Computed values

NaSrMnH$_6$ (F-43m)
functional: r²SCAN
V/N: 11.3 A^3/atom